DFT results

Within DFT-HSE06, a neutral arsenic-site vacancy (site 4 of 4) in In3Al3As4Sb2 (space group Cm) (simulation box of 36 atoms) is found to have a calculated widest DOS gap near the Fermi level E_F of 0.327 eV and a calculated highest occupied to lowest unoccupied eigenvalue gap of 0.000 eV. CrCoNi2S4 (space group P-42m) was studied in DFT-PBEsol, where its net magnetic moment μ equals 0.26 μB per atom. Within HISS, SrPdMnGe2 (space group I-4m2) is found to have a net magnetic moment μ of 0.78 μB per atom. Nickel incorporated on the germanium sublattice in zirconium germanate (space group I41/a) (1/4 substitution) was studied in N12 (remark: doubtful), where its substitution energy equals 5.57 eV.